* low-density a-InGaZnO₄ (ρ = 5.53 g/cm³), O atom (bonded to 2 In and 1 Zn; 2.70 Å from the defect) at interstitial H (charge -1; as H on metal; nearest metals In at 2.0 Å, In at 2.0 Å, Zn at 2.4 Å, Zn at 2.9 Å and In at 3.1 Å): HSE06 on r²SCAN geometries (remark: such values missed their lab check; a learned potential made the glass; usually not the lowest form at this charge) ¹⁷O NMR quadrupolar coupling parameter C_Q 4.84 MHz